DFT results

LaPt2Al3 in P6/mmm was studied in DFT-LDA, where its density of states within about 0.2 eV of the Fermi energy equals 0.551 states/eV per atom.
CdMg2SO2 in Cm was studied in r²SCAN, where its ΔEf equals -1.9 eV/atom.
orthorhombic ZnCdAt4 in No. 17 was studied in r²SCAN, where its ΔEf equals -0.8 eV/atom.
tetragonal Ti4CuAl3 in No. 123 was studied in GGA-PBEsol, where its density of states within about 0.2 eV of the Fermi energy equals 0.809 states/eV per atom, its polycrystalline shear modulus in the Voigt-Reuss-Hill approximation equals 71.41 GPa, its modulus of elasticity (Hill average) equals 180.0 GPa, its elastic constant C11 equals 198.9 GPa, its elastic constant C12 equals 77.17 GPa and its elastic constant C13 equals 97.92 GPa.